Calculated properties

With GGA-PBEsol, we obtain for Cs3LaIrO6 (R-3c) a mass density of 6.19 g/cc and a ΔE vs. competing phases of 12 meV/atom.

With r²SCAN+rVV10, we obtain for IrGe4As3 (P1) a volume of 19.8 Å³ per atom.

With r²SCAN, we obtain for Sc6B8NF (P3m1) a ΔE vs. competing phases of 35 meV/atom and a density of states at the Fermi level of 0.25 per eV per atom.

Calculations on BeCN2 (Pnma) with r²SCAN yield a volume of 9.4 Å³ per atom.

With r²SCAN, we obtain for Be3WN4 (I-42m) a G-modulus of 115 GPa and a tensile modulus of 288 GPa.

With r²SCAN, we obtain for NiYSi (P6_3/mmc) a ΔE vs. competing phases of 21 meV/atom and a density of states at the Fermi level of 0.86 per eV per atom.

With HSE06, we obtain for WMg3N4 (Pmn2_1) a calculated smallest direct gap of 4.44 eV.

With r²SCAN+rVV10, against HSE06's band edges, we obtain for a H interstitial (H(i)) in Te4S5 (C2) a donor transition level below the conduction band minimum of 0.63 eV, an acceptor level above the VBM of 0.68 eV, a trap depth of the deepest defect level, relative to the nearest band edge of 0.63 eV and a defect formation energy of interstitial hydrogen in the +1 charge state for EF at the top of the valence band of 0.73 eV.

With r²SCAN+rVV10, we obtain for TeS2 (P-3) a calculated bandgap of 1.07 eV.

Calculations on BeZn4Ca15O20 (P1) with r²SCANh yield a calculated bandgap of 4.45 eV.

Calculations on CdPt3O6 (Cmmm) with r²SCAN yield a calculated bandgap of 0.43 eV.

With r²SCAN, we obtain for Pt2IrMo (C2/m) a volume of 14.9 Å³ per atom.

With r²SCAN+rVV10, we obtain for a neutral Ag monovacancy (v(Ag)) in VAg2Na4Cl8 (I4/mmm) (Ag-rich) a defect formation enthalpy ΔHf of -0.41 eV.

With r²SCAN, we obtain for FeB (Pccn) a magnetic moment per atom of 0.95 μB/atom. Experiment gives FeB (Pnma) a saturation moment per atom of 0.56 μB (extrapolated to 0 K).

With HSEsol, we obtain for ZrBeN2 (P3m1) a calculated smallest direct gap of 3.61 eV, a bandgap calculated with spin–orbit coupling (SOC) of 2.99 eV, a mass density of 5.14 g/cc and a ΔE vs. competing phases of 195 meV/atom.

With r²SCAN, we obtain for the (103) surface of Sc3GeSe2 (Immm) an E_surf of 0.68 J/m².